compound & system & method & remark & most stable defect charge state with the Fermi energy at the valence-band maximum of Si0.75Ge0.25 [e] & lowest-energy charge state with the Fermi level at the Si0.75Ge0.25 CBM [e] \\
\hline
Si dangling bond (backed by two Si and one O) with added O near the interface of SiO2 on Si0.75Ge0.25(001) strained to Si & 0.8 Å into the Si0.75Ge0.25 from interface 2 & TASK & one site in one model; shallow levels aren't counted; a lower structure may be missing; the passivant also bonds to other atoms & 0.00 & -1 \\